Simulation summary

Compound, Space group, System, Method, DOS within ~0.2 eV of EF [states/eV per atom]
Nb2PtAl3, Cmmm, -1% biaxial strain in the (001) plane, WC, 0.314